Calculated properties

| Crystal | Space group | System | Method | Remark | Result |
|---|---|---|---|---|---|
| Br–H bond scission in adsorbed HBr on Mo(110) with a Br precoverage of 6.2 × 10^14 cm⁻² | - | A = 1.12 nm² | r2SCAN+rVV10//rev-vdW-DF2 | the same calculation in rev-vdW-DF2 missed its lab check on clean surfaces' barriers; the saddle is mainly another motion than the bond's breaking; the clean surface's value is doubtful | energy of the transition state less that on the clean surface, both relative to the gas 0.05 eV |
| amorphous Ta2O5 surface with an OH density of 4.7 nm⁻² | - | tricarbonyl(trimethylenemethane)ruthenium adsorbed on a full inhibitor layer of acetic acid (bound by AcOH + OH* → C2H3O2* + H2O; 3.9 per nm²), 1.27 nm² supercell, gas pressure 10 Pa | transition-state theory on r2SCAN+rVV10 | not checked against measurements; one patch of a glass that a learned potential made; the slab has a lower form; with estimated vibrations | log10 of the equilibrium fractional coverage by the intact molecule, ignoring reactions (250 °C) -6.0 |
| bare Rh(111) surface | - | C atom (in CH; bonded to H, and to 3 Rh of the surface) of reacted CH2 (split into CH (on Rh) and H (on Rh)), 1.01 nm⁻² coverage | r2SCAN ΔSCF on r2SCAN+rVV10 geometries | other products may be lower | core-level C 1s binding energy (from the Fermi level, calibrated to one measured line) 283.36 eV |
| O2 on amorphous Si2N2O with 1.7 NH2/nm², 3.4 OH/nm² and 3.4 NH/nm² | - | adsorbed without dissociation, 0.85/nm² | ωB97M-V//r2SCAN+rVV10 | not checked against measurements; one small patch, and a learned potential made the glass; the surface is metastable, as it has a lower form; at best metastable, as a reacted form is lower in r2SCAN+rVV10 | adsorption energy (negative if bound) -0.17 eV |
| MgO | Fm-3m | vacancy of Mg next to interstitial H, charge 0, spin 1/2, about C4v symmetry, nucleus: H with 1 O at 0.98 Å, part of the defect, 3.13 Å from the atom with the most spin | PBEsol on HSE06 geometries | HSE06, which gave the structure, may spread the hole too far | isotropic ¹H hyperfine coupling a -0.02 MHz; axial ¹H hyperfine coupling b (A∥ = a + 2b) 1.16 MHz; net spin on the atom (in its Voronoi cell) -0.001 electrons |
| gas-phase ion-pair formation e⁻ + SeH(OMe) → Se(OMe)⁺ + H⁻ + e⁻ | - | - | PBE0-D3(BJ)//ωB97X-D3(BJ) | not checked against measurements | thermochemical threshold energy at 0 K 10.98 eV |
| gaseous RuO2Br2⁺ | - | doublet, cation of: dibromodioxoruthenium | ωB97X-D3(BJ) | - | Ru-O distance (center to ligand) 1.627 Å; Ru-Br distance (center to ligand) 2.285 Å; Br-Ru-Br angle 101 degrees; Br-Ru-O angle 108 degrees; O-Ru-O angle 121 degrees |
| reaction Ni(cyclo[CCHCHCHCH])(Cp)* → Ni(Cp)* + cyclo[CCHCHCHCH]* on Si-terminated NiSi2(111) | - | - | harmonic transition-state theory on rev-vdW-DF2 | this method missed its lab check on barriers | log10 of the forward rate constant in s⁻¹ (200 °C) 9.7; log10 of the forward rate constant in s⁻¹ (300 °C) 10.1; log10 of the forward rate constant in s⁻¹ (400 °C) 10.4; log10 of the backward rate constant in s⁻¹ (300 °C, per site at unit coverages) 4.2 |